Computed values

| Crystal | Symmetry | Case | Functional | Remark | Result |
|---|---|---|---|---|---|
| TaSi | P6₃/mmc | (0001) surface plane, 14.8 Å thin film | LDA | doubtful | density of states within about 0.2 eV of the Fermi level 0.642 states/eV per atom |
| ordered Sn₀.₇₅Si₀.₂₅S₂ | - | atomically thin sheet | rev-vdW-DF2 | - | electron affinity 5.75 eV |
| Ce₂TeI₂ | R3̄m | atomically thin sheet, 1L | LDA | doubtful | work function 4.34 eV |
| AuCoAs₂S₂ | P2₁ | (100) surface plane, 5.9 Å thin film | GGA-PBE | - | density of states within about 0.2 eV of the Fermi level 0.625 states/eV per atom |
| TiHf₂GeO₈ | Cm | neutral Hf monovacancy (site 1 of 2), 36-atom host supercell | GGA-PBE | doubtful | calculated widest gap near the Fermi level 2.218 eV |
| CuPt | P3m1 | - | GGA-PBE | - | density of states within about 0.4 eV of the Fermi level 0.571 states/eV per atom |
| orthorhombic RuB₂ | - | neutral O interstitial, 24-atom host supercell | r²SCAN | - | density of states within about 0.4 eV of the Fermi level 0.236 states/eV per atom |
| NiWO4 | P2/c | (001) surface, 9.8 Å film | GGA-PBEsol | not the ground state | electron affinity 5.93 eV |